DFT results

* ScTeI in Pmmn, orthorhombic, isolated sheet, 1-layer: HISS CBM depth below vacuum 3.98 eV
* NbMo3S4Se4 in P-6m2, hexagonal, Cl-on-Se substitution (Cl_Se) (next to 3 Nb), 1 in every 16 substituted: BEEF-vdW density of states within about 0.4 eV of the Fermi energy 0.207 states/eV per atom
* Ti3Ir2Pd in P4/mmm, (110) surface, 8.1 Å film: HSE06 hybrid DFT density of states within about 0.2 eV of the Fermi energy 0.526 states/eV per atom
* Na2MgAlF7 in Imma, orthorhombic, neutral F vacancy defect (Vac_F) (next to 1 Al), 44-atom cell, μi = μi(pure element): r2SCAN meta-GGA defect formation energy 7.03 eV
* Sc3SiC in Pm-3m, cubic, Al-on-Si substitution (Al_Si), 1 in every 7 substituted: r2SCAN+SOC density of states within about 0.4 eV of the Fermi energy 0.402 states/eV per atom
* ikunolite (Bi4S3), neutral Bi vacancy defect (Vac_Bi) (6-fold site), 28-atom supercell: r2SCAN+D3(BJ) density of states within about 0.4 eV of the Fermi energy 0.262 states/eV per atom
* Pt4Ni3Ga in I4/mmm, tetragonal: PBEsol+DMFT largest long-lived d-shell local moment in the paramagnetic state 0.375 μB, largest unscreened (instantaneous) d-shell local moment 1.061 μB, quasiparticle mass enhancement 1/Z 1.752
* Pt5Pd4(001) slab in Immm, orthorhombic, film thickness 11.7 Å: r2SCAN meta-GGA electron work function 5.51 eV
* Y2Ge3 in Immm, orthorhombic, neutral Y vacancy defect (Vac_Y), supercell of 25 atoms, under yttrium-rich conditions: DFT (PBEsol) defect formation energy 4.06 eV
* Y4Ir2Pd in R-3m, rhombohedral, Zr-on-Y substitution (Zr_Y) (7-fold site), 1 in every 16 substituted: r2SCAN+SOC density of states within about 0.4 eV of the Fermi energy 0.506 states/eV per atom
* La3SnO2 in I4/mmm, tetragonal, neutral La interstitial (La_i), 30-atom cell, μi = μi(pure element): r2SCAN meta-GGA defect formation energy 3.40 eV
* Zr2TiMo3N6 in P312, trigonal, neutral Zr antisite on the Mo site (Zr_Mo) (site 1 of 3), 36-atom supercell: DFT (PBEsol) density of states within about 0.4 eV of the Fermi energy 0.328 states/eV per atom
* GaAl3BAs5 in Imm2, orthorhombic: r2SCAN meta-GGA E_form -0.36 eV/atom
* Hf2NbCN2 in I4mm, Ta substituting for Hf (next to 4 C and 2 N), 1 in 10: HISS density of states within about 0.4 eV of the Fermi energy 0.242 states/eV per atom
* CdBr2 in R-3m, rhombohedral: rVV10 (remark: doubtful) harmonic mean of the directional hole effective masses 2.874 mₑ
* HfZr2NbN4 in P4/mmm, tetragonal, Na-on-Zr substitution (Na_Zr), 1 in every 8 substituted: HSE06 hybrid DFT (remark: doubtful) substitution energy E_sub 2.41 eV
* ordered Ga0.5Al0.5P in P3m1, trigonal, S-on-P substitution (S_P) (next to 1 Al and 3 Ga), 1 in every 18 substituted: r2SCAN meta-GGA lattice constant a 3.860 angstrom, c lattice constant 6.331 angstrom, average distance from the dopant site to its 4 nearest neighbors 2.443 angstrom, change in average atomic volume 0.190 %
* TiTcCoSn(110) slab in F-43m, cubic, film thickness 8.7 Å: DFT (PBEsol) electron work function 4.43 eV
* LaAg4Zn in F-43m, cubic, Sr-on-La substitution (Sr_La), 1 in every 4 substituted: DFT (PBEsol) substitution energy E_sub 0.33 eV
* YScN2 in P2/m, monoclinic, C-on-N substitution (C_N) (site 2 of 4), 1 in every 12 substituted: MACE-MPA-0 (machine-learned potential) substitution energy E_sub 3.35 eV
* wolframite-type ScTaO4, Nb-on-Sc substitution (Nb_Sc), 1 in every 4 substituted: r2SCAN+D3(BJ) total magnetization of the cell 2 μB, highest spin magnetic moment among all atomic sites 1.031 μB
* Sr2SeBr2 in R-3m, sheet, 1 layer: rVV10 E_form -2.23 eV/atom
* TaMoSe4 in Pmma, orthorhombic, S-on-Se substitution (S_Se) (next to 2 Mo and 1 Ta), 1 in every 16 substituted: r2SCAN meta-GGA density of states within about 0.4 eV of the Fermi energy 0.508 states/eV per atom
* BaLaNi2As2(11-20) slab in P-3m1, trigonal, film thickness 4.1 Å: r2SCAN meta-GGA density of states within about 0.2 eV of the Fermi energy 0.880 states/eV per atom
* Zr3Ni4Si2(10-10) slab in P-62m, hexagonal, film thickness 16.3 Å: PET-OMat-S (machine-learned potential) specific surface energy 2.00 J/m2
* Al2B2N3As(010) slab in Cm, monoclinic, film thickness 4.0 Å: HSE06 hybrid DFT (remark: doubtful: a label or description may not fit the structure that was computed) theoretical Eg (direct) 1.813 eV
* ordered InSe0.5S0.5 in Imm2, orthorhombic, isolated sheet, 1-layer: PBEsol+D3(BJ) CBM depth below vacuum 4.34 eV
* PbSnTe2 in R-3m, (11-20) surface, 4.5 Å film: HSE06 hybrid DFT theoretical band gap 1.45 eV
* Sr3Ta2O7 in I4/mmm, tetragonal, neutral Ta vacancy defect (Vac_Ta), 24-atom supercell: optPBE-vdW density of states within about 0.4 eV of the Fermi energy 0.399 states/eV per atom
* Hf4Pd2AgAu5 in I4mm, tetragonal: DFT (PBEsol) volume 17.5 Å^3/atom
* Ba4LiAg3Hf2S10 in P1, triclinic: mBEEF (remark: doubtful: it includes the strain energy of another functional's geometry) E_form -1.62 eV/atom
* Al3AsSb2 in I-4m2, neutral As vacancy, 54-atom cell: DFT (PBEsol) theoretical highest occupied to lowest unoccupied eigenvalue gap 0.000 eV